Computed values

With HSE06, we obtain for the (010) surface of Ag5Cu4 (Fmmm) (8.1 Å film) (remark: doubtful: it includes the strain energy of another functional's geometry) a surface formation energy of 0.99 J m⁻².
With PBEsol+DMFT, we obtain for the (101̄0) face of La₃Rh₂NiSn₃ (P6̄2m) (6.5 Å thick film) a maximum dynamically screened moment of a d shell in the paramagnetic state of 0.066 μB, a largest instantaneous d-shell magnetic moment of 1.157 μB and a mass enhancement factor of 1.059.
Calculations on a Fe substitutional on Mn (Fe_Mn) (4-fold site) in Mn₅NiS₈ (I4̄m2) (1-in-10 replacement) with optPBE-vdW (remark: doubtful: it includes the strain energy of another functional's geometry) yield a ΔE_sub of 0.37 eV.
With r2SCAN, we obtain for Sc₃Al₃SiN₅ (Cm) (pair arrangement: intermediate) (remark: doubtful: it includes the strain energy of another functional's geometry) a pairwise interaction energy ΔE_int (positive = repulsive) of -3.743 eV.
With Hartree-Fock, we obtain for an Al substitutional on Hg (Al_Hg) in Rb₂K₂HgP₂ (R3̄m) (1-in-4 replacement) (remark: doubtful) a theoretical widest gap in the density of states around EF of 3.043 eV and a theoretical energy separation between the highest filled and lowest empty states of 3.043 eV.
With SCAN+rVV10, we obtain for neutral antisite Mo on the Na sublattice (Mo_Na) (site 2 of 2) in NaMoO₂ (P1̄) (supercell size: 32 atoms) a theoretical widest gap in the density of states around EF of 0.708 eV and a theoretical energy separation between the highest filled and lowest empty states of 0.000 eV.
With HSE06, we obtain for the (110) face of TiTa₄W₅ (P4/mmm) (9.0 Å thick film) (remark: doubtful: it includes the strain energy of another functional's geometry) a surface formation energy of 3.01 J m⁻².
With LDA, we obtain for neutral antisite Ti on the Mn sublattice (Ti_Mn) in Ti₃MnRh₂ (P4/mmm) (supercell size: 24 atoms) a density of states N(E) averaged over approximately EF ± 0.4 eV of 0.880 states/eV per atom.
Calculations on the (100) surface of WMo2Ge4Si2 (Fmm2) (9.2 Å film) with r2SCAN yield a mean distance to the closest neighbouring atom of 2.561 Å, an extent of the slab's atomic coordinates along the surface normal of 7.248 Å and a shortest interatomic distance of 2.511 Å.
With PBEsol, we obtain for TaNbPd₄ (Cmmm) (remark: doubtful: it relaxed to a cell whose proportions differ from the given one's by over 8%) a density of states N(E) averaged over approximately EF ± 0.4 eV of 0.600 states/eV per atom and an enthalpy of mixing ΔH_mix from the I4/mmm end members TaPd₂ and NbPd₂ of -0.215 meV per atom.
With r2SCAN, we obtain for Ta₃Nb₃Pt₂ (R32) a lattice constant a of 7.307 Å, a c of 8.965 Å, a mass per unit volume of 14.56 g/cm^3, a mean distance to the closest neighbouring atom of 2.653 Å and an average distance d_avg from Ta to the 14 nearest atoms of 3.003 Å.
With PBEsol, we obtain for the (001) face of TiPtAu (P4/nmm) (8.5 Å thick film) a WF of 5.15 eV.
Calculations on the (010) face of Au₂Al (Cmc2₁) (8.9 Å thick film) with r2SCAN yield a WF of 4.70 eV.
With PBEsol, we obtain for ScMnPb (P4/nmm) a density of states N(E) averaged over approximately EF ± 0.4 eV of 0.863 states/eV per atom, a near-EF spin polarization of -13.06 %, a Voigt–Reuss–Hill shear modulus of 35.37 GPa, a Hill-averaged Young's modulus of 93.18 GPa, an elastic stiffness c11 of 126.5 GPa and an elastic stiffness c12 of 83.14 GPa.
With optB88-vdW, we obtain for the (112̄0) face of Sc₃C (R3̄m) (9.8 Å thick film) a WF of 3.16 eV.
Calculations on the (11-20) surface of Y3Sb2Se (P-3m1) (6.4 Å film) with N12 (remark: doubtful: it includes the strain energy of another functional's geometry) yield a surface formation energy of 1.04 J m⁻².
Calculations on a Te substitutional on Mg (Te_Mg) in ilmenite MgTiO₃ (1-in-8 replacement) with r2SCAN yield a total spin moment ms of the cell of 2 μB and a largest local spin magnetic moment μ_spin of 0.334 μB.
With HSE06, we obtain for a Sb substitutional on Si (Sb_Si) in Ta₂Co₃Si (P6₃/mmc) (1-in-6 replacement) a density of states N(E) averaged over approximately EF ± 0.4 eV of 0.549 states/eV per atom.
With BEEF-vdW, we obtain for antiperovskite Ba3SnO (Pm-3m) a theoretical energy separation between the highest filled and lowest empty states of 0.000 eV.
With r2SCAN+D3(BJ)-ATM, we obtain for In substituting for Hg in CsRbCdHgSb2 (P3m1) (1 in 4) (remark: doubtful: the moment doesn't fit the electron count, so bands are partly filled on this k-mesh) a total spin moment ms of the cell of 0.561 μB and a largest local spin magnetic moment μ_spin of 0.103 μB.
With r2SCAN+rVV10, we obtain for a neutral vacancy on the Zr sublattice (V_Zr) (site 3 of 5) in Zr₄InN (P2/m) (24 atoms per supercell, pure elements as reference) (remark: doubtful: it includes the strain energy of another functional's geometry) an energy of formation of 2.20 eV.
With DSH, we obtain for a N substitutional on O (N_O) (site 5 of 8) in Hf₂SnGeO₈ (Pm) (1-in-16 replacement) a theoretical widest gap in the density of states around EF of 3.718 eV, a theoretical energy separation between the highest filled and lowest empty states of 3.718 eV, a total spin moment ms of the cell of 1 μB and a largest local spin magnetic moment μ_spin of 0.737 μB.
Calculations on a neutral vacancy on the As sublattice (V_As) (site 2 of 2) in AsSeS (P1) (supercell size: 36 atoms) with r2SCAN+D3(BJ) yield an average outward relaxation of the first-neighbor shell around the defect of 0.152 Å and a maximum host-atom displacement of 1.926 Å.
With r2SCAN+D3(BJ), we obtain for a neutral vacancy on the Ca sublattice (V_Ca) in CaYRhPd (F4̄3m) (32 atoms per supercell, pure elements as reference) an energy of formation of 2.88 eV.